DFT results

According to DFT (PBE), RbOs<sub>2</sub>S<sub>6</sub> (Fd-3m, No. 227) (on the lattice of CsOs2S6) has a mean distance to the nearest neighbour of 2.490 Å and a mean distance from the Rb site to its 6 nearest neighbours of 3.616 Å.

According to DFT (PBE), CoCu<sub>3</sub>Al<sub>8</sub> (C2, No. 5) has a formation energy of -0.22 eV/atom.

At the PBE0@PBE level, YTaO4 (Pmn21) shows a calculated band gap of 6.81 eV. Experimentally, YTaO4 (phase not stated) has an optical gap of 5.2 eV (luminescence excitation spectrum).

According to MACE-MPA-0 (machine-learned potential), GaVO<sub>4</sub> (Cmmm, No. 65) (at 15 GPa) has a volume of 9.6 Å³/atom.